Calculated properties

Within PBEsol ΔSCF on r2SCAN+rVV10 geometries, a surface O atom (bonded to H and Si, and to Hf of the adsorbate; level with the adsorbate-free surface's top heavy atom) beside the adsorbed product of the step O-HfCl3* + MeOH → O-HfCl2(OMe)* + HCl (earlier: HfCl4 binds at O-H and loses Cl as HCl) on (101) face of alpha-cristobalite SiO₂ carrying 4.9 hydroxyls per square nanometre as single silanols (coverage 0.61 × 10¹⁴ cm⁻²) (remark: its lab check passed, but had no case like this; the product may have lower forms) is found to have a BE(O 1s) relative to E_vac of the surface prior to adsorption (single-line experimental calibration) of 539.27 eV and a binding energy offset of the oxygen 1s photoemission peak from the substrate's own peak of 1.33 eV.